DFT results

- Si-I, silicon vacancy, charge -1, spin 1/2, about C2v symmetry, nucleus: Si with 4 Si at 2.36 to 2.40 Å, 2.4 Å from the atom with the most spin, mean of 2 alike: DD-PBE0 on HSE06 geometries (remark: not the lowest state that a search found; the ground state is unsure; the isotropic part lacks core polarization) isotropic ²⁹Si hyperfine parameter A_iso -35.8 MHz, ²⁹Si anisotropic HFCC A_aniso (A∥ = A_iso + 2A_aniso) -5.42 MHz